[PBEsol on HSE06 geometries] gallium mononitride (GaN), Fe_Ga–Si_Ga pair, charge +1, spin 5/2, about C1 symmetry, nucleus: Ga with 4 N at 1.93 to 2.01 Å, 3.15 Å from the atom with the most spin (remark: the isotropic part lacks core polarization): gallium-69 contact hyperfine constant = 11.7 MHz, axial hyperfine coupling constant b of ⁶⁹Ga (with A∥ = a + 2b) = 1.23 MHz